Computed values

## Pt2Hf8N7 (platinum hafnium nitride) [R3m]
r2SCAN results
bulk elastic modulus: 243 GPa

## CaSr2Li2Na2Si2N6 [Cm]
r2SCAN results
bulk elastic modulus: 75 GPa

## Th3UC4 (thorium uranium carbide) [Cmmm], (201)-oriented surface
RPBE results
energy of nitrogen adsorption with the revised Perdew–Burke–Ernzerhof (RPBE) functional: -1.42 eV

## Ca4Mg5V6O24 (calcium magnesium vanadium oxide) [I4122], ion: Cu, by: interstitial, directions: 1
HSE06 (on a learned potential's structures, which DFT didn't relax again where its forces were small, with any size correction from that potential's own relaxations, and in HSE06's lattice) results
HSE06-calculated migration energy E_m of Cu_i along the easiest route: 2.23 eV

## ScNb4Ge3 (scandium niobium germanide) [I4/mcm], (112)-oriented surface
r2SCAN results
γ_surf: 1.78 J/m2

## copper peroxide [Pnnm]
r2SCAN+rVV10 results
formation energy from the elements: -0.25 eV per atom

## Sc8Zr4Ti8N19 (scandium zirconium titanium nitride) [R-3m]
r2SCAN results
bulk elastic modulus: 239 GPa

## CaY3Si4 (calcium yttrium silicide) [Pmmn]
r2SCAN results
rigidity modulus: 62 GPa
modulus of elasticity: 149 GPa